post-reaction complex of the abstraction MoI4 + H → MoI3 + HI in the gas phase, spin multiplicity 4 by ωB97X-D3(BJ) → interatomic distance R(Mo-I) for the bond cleaved during the reaction 2.80 Å, MBO(Mo–I) for the bond broken during the reaction 0.52, d(H–I) for the bond formed by the reaction 1.62 Å, Mayer bond order of the H–I bond formed in the reaction 0.95